Simulation summary

When Sn3Tl2Se6 (space group C2/m) is calculated with r²SCAN+rVV10, the Bader partial charge averaged over Tl sites is 0.54 e, the Bader partial charge averaged over Sn sites is 1.19 e and the Bader partial charge averaged over Se sites is -0.78 e.